a (010)-oriented ordered Cd0.75Zn0.25O surface [C2/m, monoclinic] (4.9 Å film) was studied in r2SCAN+D4, where its surface energy γ equals 1.49 J/m2. a (110)-oriented B2 TiRu surface [Pm-3m, cubic] (8.6 Å film) was studied in PET-MAD-S 1.6 (machine-learned potential), where its surface energy γ equals 2.80 J/m2. The (001) surface of alpha-Bi2Pd [C2/m] (11.2 Å film) was studied in r²SCAN (remark: doubtful: it includes the strain energy of another functional's geometry), where its surface energy γ equals 0.40 J/m2. a (11-20)-oriented ordered Ga0.75Al0.25As0.5Sb0.5 surface [P3m1, trigonal] (4.2 Å film) was studied in SevenNet-0+D3(BJ) (machine-learned potential), where its surface energy γ equals 0.56 J/m2. Within GGA-PBEsol, a (11-20)-oriented AgAl surface [R-3m, rhombohedral] (4.4 Å film) is found to have a surface energy γ of 1.18 J/m2. a (010)-oriented Fe5Co surface [Cmmm, orthorhombic] (8.0 Å film) was studied in MEAM (force field), where its surface energy γ equals 2.31 J/m2. Within GGA-PBEsol, a (010)-oriented Hf3CN2 surface [Immm, orthorhombic] (9.1 Å film) (remark: doubtful: it includes the strain energy of another functional's geometry) is found to have a surface energy γ of 1.89 J/m2. a (100)-oriented Cu2GeTe3 surface [Imm2, orthorhombic] (6.4 Å film) was studied in GGA-PBEsol, where its surface energy γ equals 0.39 J/m2. Within PW91, the (0001) surface of hcp Cu [P63/mmc] (8.4 Å film) (remark: doubtful: it includes the strain energy of another functional's geometry) is found to have a surface energy γ of 1.48 J/m2. In experiments on Cu (Fm-3m), the mean surface energy is 1.65 J/m² (solid-vapor). a (10-10)-oriented TiSi surface [P63/mmc, hexagonal] (11.8 Å film) was studied in WC (remark: doubtful: it includes the strain energy of another functional's geometry), where its surface energy γ equals 1.48 J/m2. The (010) surface of Ga [Cmce] (11.6 Å film) was studied in PBE+rVV10L (remark: doubtful: it includes the strain energy of another functional's geometry), where its surface energy γ equals 1.00 J/m2. In experiments on Ga (Cmce), the mean surface energy is 0.77 J/m² (293 K). a (110)-oriented beta-MoGe2 surface [I4/mmm, tetragonal] (9.4 Å film) was studied in GGA-PBE, where its surface energy γ equals 1.65 J/m2. Within PET-OMAD-S (machine-learned potential), a (11-20)-oriented WSiC2 surface [R3m, rhombohedral] (4.7 Å film) is found to have a surface energy γ of 2.24 J/m2. The (11-20) facet of geikielite (MgTiO3) [R-3, rhombohedral] (10.1 Å film) was studied in MACE-MPA-0 (machine-learned potential), where its surface energy γ equals 1.20 J/m2. Within GGA-PBEsol, a (110)-oriented SrB6 surface [Pm-3m, cubic] (8.8 Å film) is found to have a surface energy γ of 3.05 J/m2. a (11-20)-oriented BeGeAs2 surface [R3m, rhombohedral] (7.7 Å film) was studied in GGA-PBE, where its surface energy γ equals 0.70 J/m2. Within rigid-ion Morse (force field), a (11-20)-oriented h-MgO surface [P63/mmc, hexagonal] (5.3 Å film) is found to have a surface energy γ of 1.17 J/m2. As measured, MgO (Fm-3m) has a mean surface energy of 1 J/m² (298 K). Within GGA-PBEsol, a (11-20)-oriented TiNbRu4Al2 surface [R-3m, rhombohedral] (4.3 Å film) is found to have a surface energy γ of 2.65 J/m2. Within MACE-MPA-0 (machine-learned potential), a (100)-oriented SrBiO2I surface [Cmcm, orthorhombic] (5.9 Å film) is found to have a surface energy γ of 0.65 J/m2. Within GGA-PBEsol, the (010) surface of In3Al2As4Sb [Cm] (6.4 Å film) is found to have a surface energy γ of 0.64 J/m2. Within PET-OMAD-S (machine-learned potential), a (100)-oriented ordered Si1.5Ge0.5C surface [I-4m2, tetragonal] (8.1 Å film) is found to have a surface energy γ of 1.40 J/m2. Within GGA-PBEsol, a (11-20)-oriented NiFe surface [P-6m2, hexagonal] (6.2 Å film) is found to have a surface energy γ of 2.62 J/m2. Within PET-OMat-S (machine-learned potential), a (11-20)-oriented ordered Hg0.5Cd0.5S0.5Te0.5 surface [R3m, rhombohedral] (8.9 Å film) is found to have a surface energy γ of 0.12 J/m2. Within GGA-PBE, a (10-11)-oriented Mn4Cu surface [R-3m, rhombohedral] (4.2 Å film) (remark: doubtful: it includes the strain energy of another functional's geometry) is found to have a surface energy γ of 3.13 J/m2. a (010)-oriented ordered Mg0.5Cd0.25Zn0.25O surface [Cm, monoclinic] (5.1 Å film) was studied in GGA-PBE, where its surface energy γ equals 1.00 J/m2. Within LDA, a (110)-oriented ordered PbS0.5Se0.5 surface [P4mm, tetragonal] (9.2 Å film) (remark: doubtful: it includes the strain energy of another functional's geometry) is found to have a surface energy γ of 0.44 J/m2. The (0001) surface of V3S4 [P63/m] (4.8 Å film) was studied in vdW-DF (remark: doubtful: it includes the strain energy of another functional's geometry), where its surface energy γ equals 0.89 J/m2. a (10-10)-oriented wurtzite LiI surface (15.8 Å film) was studied in GGA-PBE, where its surface energy γ equals 0.11 J/m2. Within revPBE, a (110)-oriented NiCuSi surface [F-43m, cubic] (5.7 Å film) is found to have a surface energy γ of 1.37 J/m2. Within LDA, a (11-20)-oriented InGaNAs surface [R3m, rhombohedral] (5.4 Å film) is found to have a surface energy γ of 0.35 J/m2. Within LDA, a (0001)-oriented hexagonal Na3Bi surface [P63/mmc, hexagonal] (14.4 Å film) is found to have a surface energy γ of 0.30 J/m2. Within GGA-PBEsol, a (110)-oriented B2 CoAl surface (9.9 Å film) (remark: doubtful: it includes the strain energy of another functional's geometry) is found to have a surface energy γ of 2.39 J/m2.